formula	symmetry	system	theory	result
Ba4Zn2Sb3P	Cm, No. 8	-	r2SCAN	minimum optical phonon frequency ω_min at the Γ point (imaginary modes negative) 43.40 cm⁻¹
GaAl5P3Sb3	Pmm2, No. 25	-	PBEsol	ΔHf -0.29 eV per atom
Ca3SeC3	P-6m2	-2.25% uniaxial strain along [0001]	HSE06	mean lateral strain ε_lat 0.270 %
Mo2GaC MAX phase	P63/mmc	-1% biaxial strain in the (0001) plane	HSE06	average volume per atom 12.9 Å3/atom